Computed values

monoclinic HfO2 [P21/c], Nb on Hf's site next to a vacancy of O, charge +2, spin 1/2, on the O site with 3 Hf at a mean 2.08 Å, about C1 symmetry, nucleus: O with 1 Nb at 2.07 Å and 3 Hf at 2.17 to 2.36 Å, 2.07 Å from the atom with the most spin; r2SCAN on HSE06 geometries; ¹⁷O quadrupole coupling constant -1.61 MHz; Voronoi spin population of the atom 0.071 electrons
monoclinic ZrO2 [P21/c], Mg on Zr's site next to Si on Zr's site, charge -1, spin 1/2, about C1 symmetry, nucleus: O with 1 Si at 1.60 Å, 1 Zr at 2.10 Å and 1 Mg at 2.18 Å, 2.7 Å from the atom with the most spin; r2SCAN on HSE06 geometries (remark: this charge is never the stable one); ¹⁷O quadrupole coupling constant -2.82 MHz; Voronoi spin population of the atom 0.033 electrons
HfZrO4 [Pc], Ga on Hf's site next to a vacancy of O, polar orthorhombic phase, Hf and Zr in alternate (001) planes, charge 0, spin 1/2, on the O site with 2 Hf and 1 Zr at a mean 2.11 Å, about C1 symmetry, nucleus: O with 2 Zr at 2.09 to 2.21 Å, 1 Hf at 2.19 Å and 1 Ga at 2.27 Å, 2.27 Å from the atom with the most spin; r2SCAN on HSE06 geometries (remark: this charge is never the stable one); ¹⁷O quadrupole coupling constant -1.71 MHz; Voronoi spin population of the atom 0.017 electrons
rutile titanium dioxide [#136], substitutional Re impurity at the Ti site, charge 0, spin 3/2, about D2h symmetry, nucleus: O with 3 Ti at 1.92 to 2.00 Å, 4.62 Å from the atom with the most spin, mean of 4 alike; hybrid DFT (HSE06) (remark: the sign means little, as η is near 1); ¹⁷O quadrupole coupling constant -1.64 MHz; nuclear quadrupole coupling asymmetry η 0.97
α-aluminum oxide [#167], Ta interstitial defect, charge -1, spin 1, about C1 symmetry, nucleus: O with 4 Al at 1.82 to 2.14 Å, 3.23 Å from the atom with the most spin; r2SCAN on HSE06 geometries (remark: this charge is never the stable one; the ground state is unsure); ¹⁷O quadrupole coupling constant 2.34 MHz; Voronoi spin population of the atom 0.053 electrons
zircon-type hafnium silicate, complex of a substitutional Y impurity at the Hf site and a substitutional Al impurity at the Si site, charge -1, spin 1/2, about Cs symmetry, nucleus: O with 1 Si at 1.63 Å and 2 Hf at 2.11 to 2.29 Å, 2.73 Å from the atom with the most spin, mean of 2 alike; r2SCAN on HSE06 geometries; ¹⁷O quadrupole coupling constant 2.69 MHz; Voronoi spin population of the atom 0.042 electrons
alpha-quartz SiO2 [P3221], interstitial Ir, charge +2, spin 1/2, about C1 symmetry, nucleus: O with 2 Si at 1.68 to 1.69 Å and 1 Ir at 2.07 Å, 2.07 Å from the atom with the most spin; r2SCAN on HSE06 geometries; ¹⁷O quadrupole coupling constant 6.25 MHz; Voronoi spin population of the atom 0.003 electrons
monoclinic gallium(III) oxide, complex of a substitutional F impurity at the O site and a substitutional Ca impurity at the Ga site, charge +1, spin 1/2, on the O site with 3 Ga at a mean 1.91 Å and the Ga site with 6 O at a mean 2.00 Å, about C1 symmetry, nucleus: O with 3 Ga at 1.84 to 1.97 Å, 2.79 Å from the atom with the most spin; r2SCAN on HSE06 geometries; ¹⁷O quadrupole coupling constant 3.39 MHz; Voronoi spin population of the atom 0.102 electrons